HSE06 predicts that CsK$_{2}$In$_{3}$Cl$_{6}$ [#12] has a theoretical E$_{g}$ of 3.3 eV.